1. a-Al2O3 with a surface OH coverage of 7.2 per nm², reaction C4H10O3P* + H* → C4H10 + HO3P* at a full inhibitor layer of butylphosphonic acid (bound by BuPO3H2 + OH* → PC4H10O3* + H2O; 5.4 per nm²), simulation cell cross-section 1.11 nm²: transition-state theory on ωB97M-V//r2SCAN+rVV10 (remark: r2SCAN+rVV10 missed its lab check on layers' densities and losses; a higher saddle may lie on the way; one patch of a glass that a learned potential made; other bonds change too; the loss may only thin the layer; the slab has a lower form; with estimated vibrations) log10 of the site-normalized net reaction rate in s⁻¹ at 150 °C, with competing channels neglected -26.2, log10 of the site-normalized net reaction rate in s⁻¹ at 250 °C, with competing channels neglected -18.7, log10 of the site-normalized net reaction rate in s⁻¹ at 350 °C, with competing channels neglected -13.6, log10 of the site-normalized net reaction rate in s⁻¹ at 450 °C, with competing channels neglected -9.9
2. otherwise H-terminated Si(001)-(2×1), reaction B2H6(g) → BH3* + BH3(g) (dissociative adsorption) at the two atoms of one dimer (bare Ge and bare Ge), periodic surface cell, 2.36 nm²: r2SCAN+rVV10 (remark: the saddle covers only part of the step) zero-point energy correction to the activation energy from the adsorbed state -0.08 eV, difference in zero-point energy between the transition state and the separated reactants -0.06 eV
3. reaction CH2C* → CHC* + H* on Si-terminated ZrSi2(021) (axes c < a < b): harmonic transition-state theory on rev-vdW-DF2 (remark: this method missed its lab check on barriers) base-10 logarithm of the forward reaction rate constant in s⁻¹ at 200 °C 4.0, base-10 logarithm of the forward reaction rate constant in s⁻¹ at 300 °C 5.5, base-10 logarithm of the forward reaction rate constant in s⁻¹ at 400 °C 6.6, log10(k_rev/s⁻¹) at 300 °C, per site at unit coverages 4.6
4. W(110) surface covered by half a monolayer of oxygen on triply coordinated sites in a (2×1) pattern, reaction H2 → H* + H* (with one H going to the surface's O), supercell area 1.13 nm², p_gas = 10 Pa: transition-state theory on rev-vdW-DF2//r2SCAN+rVV10 (remark: r2SCAN+rVV10 missed its lab check on barriers; a lower path may exist; the product can fall back, so it assumes a further step that takes 1 s; with estimated vibrations) log10 of the site-normalized net reaction rate in s⁻¹ at 150 °C, with competing channels neglected -10.5, log10 of the site-normalized net reaction rate in s⁻¹ at 250 °C, with competing channels neglected -10.5, log10 of the site-normalized net reaction rate in s⁻¹ at 350 °C, with competing channels neglected -10.5, log10 of the site-normalized net reaction rate in s⁻¹ at 450 °C, with competing channels neglected -10.5